* tetragonal Cd3Mg2Se5 in #119, neutral V_Se defect: r2SCAN+rVV10 net magnetic moment of the vacancy supercell relative to the pristine supercell 0.00 μB
* orthorhombic GaSm2Te in #63: DFT-r2SCAN atomic volume 28.1 A^3/atom
* orthorhombic Fe4O5 in #63: r2SCAN+U formation energy per atom -1.54 eV per atom
* trigonal As2TeY3 in #164: r2SCAN+rVV10 magnetization M 0.00 μB per atom
* UBr3F in C2/m: r2SCAN+D4 bulk modulus B 12 GPa
* orthorhombic Dy3InSe2 in #71: r2SCAN+rVV10 energy cost of the most favourable interchange of two atoms of different species 5.78 eV
* triclinic Ca3Ga3N5 in #2: DFT-r2SCAN magnetization M 0.00 μB per atom
* cubic Mg4Se3Te in #215: DFT-HSE06 magnetization M 0.00 μB per atom
* trigonal CsO8ScW2 in #164: DFT-r2SCAN atomic volume 20.1 A^3/atom
* hexagonal AlNi6Ta in #194, Br_i defect: DFT-r2SCAN effective volume of one added bromine atom 26.8 Å^3, net spin moment change of the simulation cell after inserting one bromine atom 0.00 μB
* tetragonal HfNiRh2 (101) in #123: DFT-r2SCAN specific surface energy 2.42 J/m2
* tetragonal BeS4Y5 in #87: DFT-r2SCAN magnetization M 0.00 μB per atom
* wurtzite SeZn in #186, Na_Zn defect: the study of a defect (r2SCAN, against HSE06's band edges, with one trapped carrier's self-interaction removed) formation energy of the defect with the Fermi level at mid-gap, under growth conditions that favour it 0.45 eV
* cubic AlAu2Zr (110) in #225: BEEF-vdW, on RPBE's structures energy of adsorption E_ad of hydrogen at the BEEF-vdW level -0.25 eV, CO adsorption energy (BEEF-vdW) -1.31 eV, BEEF-vdW adsorption energy difference E_ads(H) − E_ads(CO) 1.06 eV
* orthorhombic Pd3ScSn in #63: DFT-r2SCAN density ρ 9.49 g/cm^3, signed distance to the hull of all other phases (positive above) 4 meV per atom, cohesive energy of the solid 4.72 eV per atom, DOS at the Fermi level 0.42 per eV per atom
* tetragonal Fe5Ni4 in #139: DFT-r2SCAN Wulff-averaged surface energy 2.46 J/m2, largest {hkl} Wulff area fraction 44 %, Wulff shape flatness 1, degree of elongation of the equilibrium particle shape 1.02, particle sphericity from the Wulff construction 0.95, energy of formation for a particle 5 nanometres in size 0.131 eV per atom
* hexagonal O9Sb2Si3 in #176: DFT-HSE06 magnetization M 0.00 μB per atom
* cubic HfNaNbO6Sr in #216: DD-RSH-CAM with spin-orbit coupling theoretical DD-RSH-CAM direct–fundamental gap difference E_g,dir − E_g 0.00 eV
* TiIrGe in Pnma, no spin: DFT-r2SCAN formation energy per atom -0.78 eV per atom
* rhombohedral C2TiV in #166: DFT-PBEsol rigidity modulus 218 GPa, E-modulus 526 GPa
* rhombohedral SnTb2Te in #166, elements: metals: DFT-HSE06 energy cost of the most favourable interchange of two atoms of different species 0.07 eV
* orthorhombic InLa2Zn5 in #38: DFT-PBEsol density ρ 7.29 g/cm^3, signed distance to the hull of all other phases (positive above) 18 meV per atom, DOS at the Fermi level 0.44 per eV per atom
* orthorhombic BTa4Te8 (110) in #55: r2SCAN+rVV10 specific surface energy 0.37 J/m2
* hexagonal C2GaHf3 in #194, isolated Cr solute atom: DFT-r2SCAN chromium heat of solution 1.05 eV, dissolution energy of chromium at saturation 1.14 eV, lattice volume change per dissolved chromium atom -6.5 Å^3